{"compound": "Al₅Ir₂Ba", "space_group": "No. 71", "method": "DFT-r2SCAN", "calculated electronic band gap E_g with SOC included [eV]": 0.00}
{"compound": "CsMnPaSe3", "space_group": "Cmcm", "method": "r2SCAN+rVV10", "calculated electronic band gap E_g with SOC included [eV]": 0.00}
{"compound": "AuPd₂Ca", "space_group": "No. 123", "method": "DFT-r2SCAN", "calculated electronic band gap E_g with SOC included [eV]": 0.00}
{"compound": "AuSc₃C", "space_group": "No. 174", "method": "DFT-r2SCAN", "calculated electronic band gap E_g with SOC included [eV]": 0.00}
{"compound": "ZrI₄O₁₂", "space_group": "No. 85", "method": "DFT-HSE06", "calculated electronic band gap E_g with SOC included [eV]": 4.73}
{"compound": "AuPt₂Zr₂", "space_group": "No. 127", "method": "DFT-r2SCAN", "calculated electronic band gap E_g with SOC included [eV]": 0.00}
{"compound": "HfScY₂As₄", "space_group": "No. 10", "method": "DFT-r2SCAN", "calculated electronic band gap E_g with SOC included [eV]": 0.00}
{"compound": "GaPd₃Sb", "space_group": "No. 11", "method": "DFT-r2SCAN", "calculated electronic band gap E_g with SOC included [eV]": 0.00}
{"compound": "VS₄I", "space_group": "No. 2", "method": "r2SCAN+rVV10", "calculated electronic band gap E_g with SOC included [eV]": 0.00}
{"compound": "AuPd₂Se₃", "space_group": "No. 164", "method": "DFT-HSE06", "calculated electronic band gap E_g with SOC included [eV]": 0.00}
{"compound": "Sc3GaTe2", "space_group": "C2/m", "method": "DFT-r2SCAN", "calculated electronic band gap E_g with SOC included [eV]": 0.00}
{"compound": "Ga₂Pt₃", "space_group": "No. 194", "method": "DFT-r2SCAN", "calculated electronic band gap E_g with SOC included [eV]": 0.00}